According to PBE0-D3(BJ) on r2SCAN+rVV10 geometries, the reaction Ga-O + CH3OH → Ga-OCH3 + H-O of one molecule with one Ga-O bond in amorphous phase of InGaZnO4 (at one 1.86 Å bond picked as typical, with the attacked Ga bonded to 5 O, and the leaving O to 2 Ga, 1 In and 1 Zn at angles of 91°, 100° and 158° to the bond) (remark: a learned potential made the glass) has a calculated Γ-point band gap of the cell before the molecule is introduced of 3.42 eV and a calculated cell bandgap at the Γ point with the molecule adjacent, prior to reaction of 3.13 eV.

According to r2SCAN+rVV10, the reaction Si-O + NH3 → Si-NH2 + H-O of one molecule with one Si-O bond in amorphous phase of ZrSiO4 (at one 1.64 Å bond picked as typical, with the attacked Si bonded to 4 O, and the leaving O to 2 Si at an angle of 120° to the bond) (remark: a learned potential made the glass; the highest of 2 saddles) has a calculated zone-center band gap of the transition-state supercell of 2.73 eV.